[r²SCAN] Mn₂VAl in Fm-3m, cubic: Bader volume averaged over Mn sites = 15.5 Å^3, Bader volume averaged over V sites = 12.3 Å^3, Bader volume averaged over Al sites = 12.3 Å^3
[r²SCAN] FeCo₅ in P-1, triclinic: Bader volume averaged over Fe sites = 10.7 Å^3, Bader volume averaged over Co sites = 11.2 Å^3
[r²SCAN] Na₃CeY₂S₆ in C2/m, monoclinic: Bader volume averaged over Na sites = 9.5 Å^3, Bader volume averaged over Ce sites = 20.0 Å^3, Bader volume averaged over Y sites = 14.5 Å^3, Bader volume averaged over S sites = 33.9 Å^3
[r²SCAN] α-PbO2-type MgF₂: Bader volume averaged over Mg sites = 4.5 Å^3, Bader volume averaged over F sites = 13.8 Å^3
[r2SCAN+U] NaCaMgFeSi₄O₁₂ in C2, monoclinic: Bader volume averaged over Na sites = 8.0 Å^3, Bader volume averaged over Ca sites = 11.5 Å^3, Bader volume averaged over Mg sites = 4.5 Å^3, Bader volume averaged over Fe sites = 7.6 Å^3, Bader volume averaged over Si sites = 2.8 Å^3, Bader volume averaged over O sites = 14.6 Å^3
[r²SCAN] Ba₂Ag₄Ga₃Al in P-4m2, tetragonal: Bader volume averaged over Ba sites = 26.7 Å^3, Bader volume averaged over Ag sites = 25.4 Å^3, Bader volume averaged over Ga sites = 21.1 Å^3, Bader volume averaged over Al sites = 16.8 Å^3
[r²SCAN] Ca₃InAl in Cmcm, orthorhombic: Bader volume averaged over Ca sites = 18.1 Å^3, Bader volume averaged over In sites = 49.6 Å^3, Bader volume averaged over Al sites = 46.9 Å^3
[r²SCAN] YSc6S8 in Fm-3m: Bader volume averaged over Y sites = 13.6 Å^3, Bader volume averaged over Sc sites = 10.7 Å^3, Bader volume averaged over S sites = 26.0 Å^3
[r²SCAN] Sc₄GeS₃ in I4/mmm, tetragonal: Bader volume averaged over Sc sites = 10.9 Å^3, Bader volume averaged over Ge sites = 28.8 Å^3, Bader volume averaged over S sites = 25.3 Å^3
[r²SCAN] Y₂Zn₂Ga in Cmmm, orthorhombic: Bader volume averaged over Y sites = 17.0 Å^3, Bader volume averaged over Zn sites = 21.1 Å^3, Bader volume averaged over Ga sites = 28.7 Å^3
[r2SCAN+rVV10] CdPaCl₆ in R-3, rhombohedral: Bader volume averaged over Cd sites = 15.8 Å^3, Bader volume averaged over Pa sites = 19.7 Å^3, Bader volume averaged over Cl sites = 30.3 Å^3
[r2SCAN+rVV10] CsDy(C2O4)(SO4)·H2O in P21/c: Bader volume averaged over Cs sites = 35.6 Å^3, Bader volume averaged over Dy sites = 13.0 Å^3, Bader volume averaged over H sites = 1.7 Å^3, Bader volume averaged over C sites = 4.9 Å^3, Bader volume averaged over S sites = 3.4 Å^3, Bader volume averaged over O sites = 15.8 Å^3